{"formula": "ScInS₂", "case": "slab cut parallel to the (112̄0) plane, ~7 Å thick, indexed on the ordered crystal's axes", "xc": "HSE06 hybrid DFT", "calculated minimum direct band gap [eV]": 1.681}
{"formula": "MgGa₃", "sg": "#139", "case": "Vac_Mg (q = 0), simulation box of 36 atoms", "xc": "r2SCAN meta-GGA", "near-Fermi-level density of states (DOS, window half-width ≈ 0.4 eV) [states/eV per atom]": 0.362}
{"formula": "CaCuBi(110) surface", "sg": "#216", "case": "t_film = 4.7 Å", "xc": "SOGGA", "remark": "doubtful: it includes the strain energy of another functional's geometry", "surface energy γ [J m-2]": 0.80}
{"formula": "HfVS₂Te₂", "sg": "#10", "case": "As_Te, sublattice concentration 1/8", "xc": "PBEsol+DMFT", "max. long-lived d moment (PM state) [μB]": 1.383, "largest unscreened (instantaneous) d-shell local moment [μB]": 2.152}
{"formula": "RhTeBr", "sg": "#156", "xc": "DFT (PBEsol)", "calculated widest band gap in the vicinity of the Fermi level [eV]": 0.729, "calculated energy of the lowest unoccupied state relative to the highest occupied state [eV]": 0.729}
{"formula": "Sc₆GeS₅(010) surface", "sg": "#12", "case": "t_film = 5.5 Å", "xc": "r2SCAN meta-GGA", "near-Fermi-level density of states (DOS, window half-width ≈ 0.2 eV) [states/eV per atom]": 0.383}
{"formula": "VRu₂Zn", "sg": "#71", "xc": "HSE03", "near-Fermi-level density of states (DOS, window half-width ≈ 0.4 eV) [states/eV per atom]": 0.686}
{"formula": "In8Te2Se3S3", "sg": "Cm", "case": "sheet, 1 layer", "xc": "MS1", "remark": "doubtful: it includes the strain energy of another functional's geometry", "E_form [eV/atom]": -0.47}
{"formula": "YPdAuAg", "sg": "#119", "case": "Y_Ag (q = 0), supercell size: 32 atoms, reference: pure elements", "xc": "TM", "remark": "doubtful: it includes the strain energy of another functional's geometry", "E_f [eV]": 0.55}
{"formula": "Ni₈P(101) surface", "sg": "#139", "case": "t_film = 9.4 Å", "xc": "HSE12s", "remark": "doubtful", "work function [eV]": 4.07}
{"formula": "Y₅Rh₂Au", "sg": "#69", "case": "Au_Y (q = 0) (4-fold site), simulation box of 32 atoms", "xc": "r2SCAN meta-GGA", "near-Fermi-level density of states (DOS, window half-width ≈ 0.4 eV) [states/eV per atom]": 0.778}
{"formula": "ZrNb2Mo", "sg": "P4/mmm", "case": "(110) surface, 4.6 Å film", "xc": "r2SCAN meta-GGA", "surface energy γ [J m-2]": 2.10}
{"formula": "zinc aluminate spinel", "case": "Ag_Zn, sublattice concentration 1/8", "xc": "r2SCAN meta-GGA", "total spin moment per cell [μB]": 1, "max. atomic spin moment ms [μB]": 0.390}
{"formula": "CaPt3P", "sg": "Pm", "xc": "HSEsol", "near-Fermi-level density of states (DOS, window half-width ≈ 0.4 eV) [states/eV per atom]": 0.380}
{"formula": "LaIrCu", "sg": "#12", "case": "Vac_Ir (q = 0), supercell size: 36 atoms, reference: pure elements", "xc": "SevenNet-0 (machine-learned potential)", "E_f [eV]": 1.68}
{"formula": "2H delafossite copper aluminum oxide", "case": "Ta_Cu, 25% Ta substitution", "xc": "r2SCAN0", "calculated energy of the lowest unoccupied state relative to the highest occupied state [eV]": 0.000, "total spin moment per cell [μB]": 0.056, "max. atomic spin moment ms [μB]": 0.035}